Ge-Ge bond breaking by HF in aqueous germanium etching (cluster model Ge(GeH$_3$)(OH)$_2$-GeH$_3$), 1 extra explicit H2O, etchant concentration 1 mol/L, direct, adduct-free / PBE0-D3(BJ)/SMD//B3LYP-D4 (remark: this method missed its lab check; ωB97M-V's barriers for Ge and SiGe are far above those from measured etch rates) / Gibbs energy of activation at 25 °C taken as the largest increase from the reactants or any preceding minimum 177.3 kJ mol⁻¹ / log10(k$_{Eyring}$/s⁻¹) per bond at 25 °C with 1 mol/L etchant -18.3
the aqueous cleavage of the Si-N bond of Si(NHSiH3)F2-NHSiH3 (a cluster model of silicon nitride) by acid hydrolysis with H3O⁺, 3 further explicit waters, etchant at 1 mol/L, a second alternative to the lowest path found, associative path / ωB97M-V/SMD//B3LYP-D4 (remark: this method missed its lab check; ωB97M-V's Si-N barriers are far below those from measured etch rates) / Gibbs energy of activation at 25 °C taken as the largest increase from the reactants or any preceding minimum 60.0 kJ mol⁻¹
wet-etch step in which HCl in water breaks the Cd-S bond of the CdS cluster model Cd(OH)(H$_2$O)$_2$-SH, route starting with metal binding of the new group, in 1 M pre-associated etchant with 3 extra explicit solvent waters / ωB97M-V/SMD//B3LYP-D4 (remark: this method missed its lab check; the metal has fewer neighbors than in many solids, so may react far more easily than its film; the metal may hold too few waters; ωB97M-V's barriers on metals are below measured ones) / Gibbs energy of activation at 25 °C taken as the largest increase from the reactants or any preceding minimum 58.1 kJ mol⁻¹ / base-10 logarithm of the per-bond Eyring rate in s⁻¹ at 25 °C and a pre-associated etchant concentration of 1 mol L⁻¹ 2.6
wet-etch step in which HF in water breaks the V-O bond of the V$_2$O$_5$ cluster model VO(OH)$_2$-OVO(OH)$_2$, 3 additional explicit waters, etchant concentration 1 mol/L, via initial coordination of the entering group to the metal / LC-ωPBE-D3(BJ)/SMD//B3LYP-D4 (remark: this method missed its lab check; the metal has fewer neighbors than in many solids, so may react far more easily than its film; the metal may hold too few waters; ωB97M-V's barriers on metals are below measured ones; forms with a further bridge, which can be much lower, were left out) / Gibbs energy of activation at 25 °C taken as the largest increase from the reactants or any preceding minimum 44.0 kJ mol⁻¹ / log10(k$_{Eyring}$/s⁻¹) per bond at 25 °C with 1 mol/L etchant 5.1
reaction of Si(OH)$_3$-N(SiH$_3$)$_2$ (cluster model of silicon nitride) with acetic acid in water that cleaves the Si-N bond, 3 added explicit waters, c(etchant) = 1 mol/L, along the associative path / LC-ωPBE-D3(BJ)/SMD//B3LYP-D4 (remark: this method missed its lab check; ωB97M-V's Si-N barriers are far below those from measured etch rates) / Gibbs energy of activation at 25 °C taken as the largest increase from the reactants or any preceding minimum 79.7 kJ mol⁻¹ / log10(k$_{Eyring}$/s⁻¹) per bond at 25 °C with 1 mol/L etchant -1.2
the aqueous cleavage of the Si-N bond of SiF3-NHSiH3 (a cluster model of silicon nitride) by OH⁻, 6 further explicit waters, etchant at 1 mol/L, an alternative to the lowest path found, associative path / LC-ωPBE-D3(BJ)/SMD//B3LYP-D4 (remark: this method missed its lab check; ωB97M-V's Si-N barriers are far below those from measured etch rates) / Gibbs energy of activation at 25 °C taken as the largest increase from the reactants or any preceding minimum 56.4 kJ mol⁻¹
aqueous-phase scission by HCl of the In–O linkage in the [In(OH)$_3$–OSi(OH)$_3$]⁻ cluster representing a silicate of indium, 3 extra explicit H2O, [etchant] = 1 M (pre-associated), not the lowest path found, metal first coordinates the incoming group / PBE0-D3(BJ)/SMD//B3LYP-D4 (remark: this method missed its lab check; the metal has fewer neighbors than in many solids, so may react far more easily than its film; the metal may hold too few waters; ωB97M-V's barriers on metals are below measured ones; forms with a further bridge, which can be much lower, were left out) / Gibbs energy of activation at 25 °C taken as the largest increase from the reactants or any preceding minimum 26.8 kJ mol⁻¹
aqueous HF$_2$⁻ etching of the Si-O bond of Si(CH$_3$)$_2$-O in the ring cluster Si(CH$_3$)$_2$O(SiH$_2$O) (model of a low-k organosilicate dielectric), 3 added explicit waters, c(etchant) = 1 mol/L, along the associative path / ωB97M-V/SMD//B3LYP-D4 (remark: this method missed its lab check) / Gibbs energy of activation at 25 °C taken as the largest increase from the reactants or any preceding minimum 32.5 kJ mol⁻¹ / log10(k$_{Eyring}$/s⁻¹) per bond at 25 °C with 1 mol/L etchant 7.1 / log_10 of the per-bond second-order Eyring rate constant (M⁻¹ s⁻¹) at 25 °C in the dilute limit 7.1
aqueous oxidation of the Si-H bond of Si(OSiH3)2(SiH3)-H (a cluster model of silicon's native oxide) by peracetic acid with HF, nonconcerted oxidation, 3 additional explicit H₂O, 1 M preformed etchant complex / ωB97M-V/SMD//B3LYP-D4 (remark: this method missed its lab check) / Gibbs energy of activation at 25 °C taken as the largest increase from the reactants or any preceding minimum 105.0 kJ mol⁻¹ / base-10 logarithm of the per-bond Eyring rate in s⁻¹ at 25 °C and a pre-associated etchant concentration of 1 mol L⁻¹ -5.6
the aqueous cleavage of the Ge-Si bond of GeH2(SiH3)-SiH3 (a cluster model of SiGe) by HF2⁻, no further explicit waters, etchant at 1 mol/L, direct path with no adduct / PBE0-D3(BJ)/SMD//B3LYP-D4 (remark: this method missed its lab check; with so few waters the barrier may be far off; ωB97M-V's barriers for Ge and SiGe are far above those from measured etch rates) / Gibbs energy of activation at 25 °C taken as the largest increase from the reactants or any preceding minimum 146.2 kJ mol⁻¹ / log10(k$_{Eyring}$/s⁻¹) per bond at 25 °C with 1 mol/L etchant -12.8
aqueous cleavage of the Ti-N bond of Ti(OH)3-NHTi(OH)3 (a cluster model of the oxidised surface of a nitride of Ti) by HF2⁻ with NH4⁺, route starting with metal binding of the new group, in 1 M pre-associated etchant with 3 extra explicit solvent waters / ωB97M-V/SMD//B3LYP-D4 (remark: this method missed its lab check; rough, as its top isn't a saddle; the metal has fewer neighbors than in many solids, so may react far more easily than its film; the metal may hold too few waters; ωB97M-V's barriers on metals are below measured ones; forms with a further bridge, which can be much lower, were left out) / Gibbs energy of activation at 25 °C taken as the largest increase from the reactants or any preceding minimum 23.5 kJ mol⁻¹ / base-10 logarithm of the per-bond Eyring rate in s⁻¹ at 25 °C and a pre-associated etchant concentration of 1 mol L⁻¹ 8.7
the aqueous cleavage of the Si-N bond of SiF3-N(SiH3)2 (a cluster model of silicon nitride) by H3PO4, 6 further explicit waters, etchant at 1 mol/L, associative path / PBE0-D3(BJ)/SMD//B3LYP-D4 (remark: this method missed its lab check; ωB97M-V's Si-N barriers are far below those from measured etch rates) / Gibbs energy of activation at 25 °C taken as the largest increase from the reactants or any preceding minimum 38.3 kJ mol⁻¹ / log10(k$_{Eyring}$/s⁻¹) per bond at 25 °C with 1 mol/L etchant 6.1